Computed values

bare Pd(111), C atom (in CH3; bonded to 3 H, and to Pd of the surface; one of 2 alike) of reacted InMe3 (split into CH3In (on Pd) and 2 × CH3 (on Pd)), coverage 0.95 per nm² / PBEsol ΔSCF on r²SCAN+rVV10 geometries (remark: its lab check passed, but had no case like this; other products may be lower) / E_B(C 1s) (E_F = 0, calibrated to one experimental line) 282.96 eV
low-cristobalite SiO₂(101) (single-silanol coverage: 4.9 nm⁻²), band of the Mo-O stretch of O bonded to Mo (the higher in wavenumber of 2 such; one mode per cell) at the reacting site after the step O-SiMe3* + MoO2Cl2 → O-MoO2Cl* + SiMe3Cl (earlier: SiMe3(NMe2) binds at O-H and loses NMe2 as HNMe2), 1.6 nm² supercell / GGA-PBEsol (remark: not checked against measurements; the product may have lower forms) / IR intensity per cell with the field normal to the surface 280 km/mol
reaction Rh(MeCp)(chd)* → Rh(MeCp)* + chd* on Rh(211) precovered with 7.3 CO per nm², 1.78 nm² cell, chd: 1,3-cyclohexadiene / r²SCAN+rVV10//rev-vdW-DF2 (remark: the same calculation in rev-vdW-DF2 missed its lab check on clean surfaces' barriers; the saddle has no imaginary mode on a rigid slab; the layer rearranges into a higher form than its reference, and a lower one may exist; the saddle is mainly another motion than the bond's breaking; the slab's lower magnetic state isn't used) / forward activation barrier from the adsorbed reactant 1.54 eV / apparent activation energy relative to the gas-phase reactant -1.37 eV
Al-terminated θ-CuAl₂(001)/O-terminated α-quartz SiO₂(0001) coincidence interface with Mn on the Al site, solute coverage 1 atom per 1.08 nm², 3:5 coincidence cell, 15° rotation, SiO₂ strained 3.5% and -0.4% / GGA-PBEsol (remark: the same calculation in r2SCAN missed its lab check; an idealized interface, with no sites tried inside the SiO2; the partner has distorted; the conductor would break within itself first; the fracture surfaces are metastable; the bare oxygen-rich face may have a lower form) / solute-induced change in the work of separation per solute atom in the Rice-Wang model, solute on the CuAl₂ side after fracture (negative = embrittling) -0.05 eV